First-principles data

Task: estimate the HSE06@PBE result for Li4Cl3Br [C2/m] (+3% biaxial strain in the (001) plane).
Answer: calculated band gap 6.65 eV